First-principles data

Formula  Symmetry  System  Method  Remark  Result
NaCaReO5  P4/nmm  -  r²SCAN  -  G 17 GPa; modulus of elasticity in tension 47 GPa
monoclinic BiLaCaSrO₆  Pc, #7  (010) surface plane  r²SCAN  -  surface energy per unit area 1.07 J m⁻²
GdAg8Hg15BeB7Se32  P-4  -  r2SCAN+rVV10  the magnetic order is undecided  magnetization M 0.11 μB per atom
hexagonal W₅TaNa₂N₈  P6̄m2, #187  -  r²SCAN  -  enthalpy of formation -0.68 eV atom⁻¹
orthorhombic RuGaCoCsO₆  C222₁, #20  -  r2SCAN+rVV10  -  site magnetic moment (max.) 1.60 μB; net magnetization 0.00 T; FM stabilisation energy against the most favourable competing order -41 meV per magnetic atom
zircon-type ScAsO₄  I4₁/amd, #141  -  r2SCAN0  -  calculated direct gap E_g^dir 7.49 eV; mass density 4.49 g/cm³; decomposition energy (negative if stable) -126 meV atom⁻¹
monoclinic Ni₂₃Ge₆Se₄  Cm, #8  -  r2SCAN+rVV10  -  magnetization M 0.00 μB per atom
Pd3GeSb2  Pnma  -  r²SCAN  -  enthalpy of formation -0.38 eV atom⁻¹